Calculated properties

r²SCAN gives the strontium bismuth ruthenium oxide SrBiRuO$_6$ (No. 163) an avg. Bader charge (Sr) of 1.71 e, an avg. Bader charge (Bi) of 2.52 e, an avg. Bader charge (Ru) of 2.16 e and an avg. Bader charge (O) of -1.06 e. r2SCAN+U gives Zn2Ni3O8 (C2/m) an avg. Bader charge (Zn) of 1.41 e, an avg. Bader charge (Ni) of 1.56 e and an avg. Bader charge (O) of -0.94 e. r²SCAN predicts that CoIn (P6/mmm) has an avg. Bader charge (Co) of -0.20 e and an avg. Bader charge (In) of 0.20 e. r²SCAN gives TiPd2Bi (P4/mmm) an avg. Bader charge (Ti) of 1.54 e, an avg. Bader charge (Pd) of -0.83 e and an avg. Bader charge (Bi) of 0.13 e. r2SCAN+rVV10 predicts that C$_{16}$H$_{16}$BLiO$_{20}$ (No. 82) has an avg. Bader charge (Li) of 0.92 e, an avg. Bader charge (H) of 0.09 e, an avg. Bader charge (B) of 2.42 e, an avg. Bader charge (C) of 1.24 e and an avg. Bader charge (O) of -1.23 e. r²SCAN predicts that FeCo7 (P4/mmm) has an avg. Bader charge (Fe) of 0.28 e and an avg. Bader charge (Co) of -0.04 e. r²SCAN predicts that Sc$_2$Ag intermetallic (No. 139) has an avg. Bader charge (Ag) of -1.84 e. r²SCAN predicts that V$_4$W$_5$Mo$_4$ intermetallic (No. 12) has an avg. Bader charge (V) of 0.62 e, an avg. Bader charge (W) of -0.34 e and an avg. Bader charge (Mo) of -0.20 e.